crystal & symmetry & case & functional & calculated bandgap [eV] \\
\hline
Li4Mg4BiAs3 & P-43m & - & evGW0@r2SCAN & 1.44 \\
HfTaGe (100) & P4/nmm, No. 129 & 9.5 Å thick & hybrid DFT (HSE06) & 0.00 \\
SrTeO4 & - & (100) film, about 8 Å thick, with S for the outermost O & vdW-DF3-opt2 & 0.00 \\
Sn4S5 (001) & I4/m, No. 87 & 11.1 Å thick & hybrid DFT (HSE06) & 0.00 \\